Simulation summary

r2SCAN meta-GGA gives RhPdAgF₆ (P4₂nm, #102) (remark: has imaginary modes; without LO-TO splitting) a top optical phonon of 504 cm⁻¹.